Calculated properties

We ran r2SCAN on Sr₃HfGeO₇ (space group I4mm) (remark: doubtful) and found that its directional harmonic mean hole mass ⟨1/m_h*⟩⁻¹ is 1.533 mₑ.
When CsLiInBi (space group R3m) is calculated with r2SCAN, the directional harmonic mean hole mass ⟨1/m_h*⟩⁻¹ is 0.318 mₑ, the modulus of rigidity (Hill average) is 10.17 GPa, the E_VRH is 25.50 GPa, the elastic stiffness coefficient c11 is 33.34 GPa and the elastic stiffness coefficient c12 is 11.97 GPa.
We ran GLLB-SC on CdSiP2 (space group I-42d) and found that its directional harmonic mean hole mass ⟨1/m_h*⟩⁻¹ is 0.327 mₑ. Experimentally, it has a hole mass of 0.7 m_e (chalcopyrite).
We ran TASK on BaMg₂P₂ (space group I4/mmm) and found that its directional harmonic mean hole mass ⟨1/m_h*⟩⁻¹ is 0.553 mₑ.
We ran HSE06 on NaAgI₆ (space group P1̄) (-0.75% biaxial strain in the (001) plane) (remark: doubtful) and found that its directional harmonic mean hole mass ⟨1/m_h*⟩⁻¹ is 0.920 mₑ.
We ran SCAN+rVV10 on LiHfIrSi (space group F4̄3m) and found that its directional harmonic mean hole mass ⟨1/m_h*⟩⁻¹ is 0.621 mₑ.
When Ge2SnCl7F (space group Cm) is calculated with rev-vdW-DF2 (remark: doubtful), the directional harmonic mean hole mass ⟨1/m_h*⟩⁻¹ is 1.155 mₑ.
When C₂H₈N₄O₃ (space group P2₁/c) (at 1.5 GPa) is calculated with rVV10 (remark: doubtful), the directional harmonic mean hole mass ⟨1/m_h*⟩⁻¹ is 3.437 mₑ.
When orthorhombic perovskite PZO (space group Pbam) (+3% biaxial strain in the (001) plane, other dimensions held) is calculated with r²SCAN+rVV10, the directional harmonic mean hole mass ⟨1/m_h*⟩⁻¹ is 0.695 mₑ.
When GaB3N4 (space group Imm2) is calculated with GFN1-xTB (tight binding) (remark: doubtful: it relaxed to a cell whose proportions differ from the given one's by over 8%), the directional harmonic mean hole mass ⟨1/m_h*⟩⁻¹ is 1.594 mₑ.
When Ca₅MgTe₅S (space group Cm) is calculated with r²SCAN+rVV10, the directional harmonic mean hole mass ⟨1/m_h*⟩⁻¹ is 0.430 mₑ.
We ran LDA on ordered Ga₀.₂Al₀.₈N (space group Imm2) (remark: doubtful) and found that its directional harmonic mean hole mass ⟨1/m_h*⟩⁻¹ is 0.893 mₑ.
We ran LDA on Sn₄AtI₇ (space group Cm) (on the lattice of Pb4AtI7) and found that its directional harmonic mean hole mass ⟨1/m_h*⟩⁻¹ is 0.632 mₑ.
When ordered Sn₀.₅Ge₀.₅Sc₂Te₄ (space group R3m) is calculated with r2SCAN, the directional harmonic mean hole mass ⟨1/m_h*⟩⁻¹ is 0.662 mₑ.
When CdHg₂S₂Se (space group Cmc2₁) is calculated with r2SCAN (remark: doubtful: the gap is so narrow that the bands may be inverted), the directional harmonic mean hole mass ⟨1/m_h*⟩⁻¹ is 0.115 mₑ.
We ran r²SCAN+D3(BJ) on C26H8Cl2F14N2O4 (space group P-1) (remark: doubtful) and found that its directional harmonic mean hole mass ⟨1/m_h*⟩⁻¹ is 4.896 mₑ.
We ran r2SCAN on SrBi₂O₆ (space group P3̄1m) (at 5 GPa) and found that its directional harmonic mean hole mass ⟨1/m_h*⟩⁻¹ is 3.465 mₑ.
We ran PBEsol on Sr₆TeS₄Se (space group C2/m) (at 0.5 GPa) and found that its directional harmonic mean hole mass ⟨1/m_h*⟩⁻¹ is 0.478 mₑ.
When NiPtF₆ (space group R3̄) is calculated with PBEsol, the directional harmonic mean hole mass ⟨1/m_h*⟩⁻¹ is 4.453 mₑ, the modulus of rigidity (Hill average) is 31.08 GPa, the E_VRH is 76.26 GPa, the largest on-site spin moment is 1.610 μ_B, the VRH Poisson's ratio is 0.227 and the longitudinal wave speed c_L in a polycrystal is 3.706 km s⁻¹.
We ran PBEsol on In₂Al₅P₃As₄ (space group R3m) (at 3 GPa) and found that its directional harmonic mean hole mass ⟨1/m_h*⟩⁻¹ is 0.254 mₑ.
When barium dititanate (BaTi₂O₅) (space group Pnma) (+1.5% biaxial strain in the (100) plane) is calculated with PBEsol, the directional harmonic mean hole mass ⟨1/m_h*⟩⁻¹ is 4.761 mₑ, the energy relative to the unstrained structure is 3.501 meV atom⁻¹ and the mean biaxial stress (tension positive) is 2.884 GPa.
When C₅H₅BO₄ (space group P2₁/c) (-2.4% biaxial strain in the (001) plane) is calculated with r²SCAN+D3(BJ), the directional harmonic mean hole mass ⟨1/m_h*⟩⁻¹ is 2.177 mₑ.
When N2O (space group Pnma) (at 4 GPa) is calculated with LDA (remark: doubtful), the directional harmonic mean hole mass ⟨1/m_h*⟩⁻¹ is 4.457 mₑ.
We ran GLLB-SC on mercury(II) cyanamide (HgCN₂) (space group R3̄m) (remark: doubtful) and found that its directional harmonic mean hole mass ⟨1/m_h*⟩⁻¹ is 0.968 mₑ.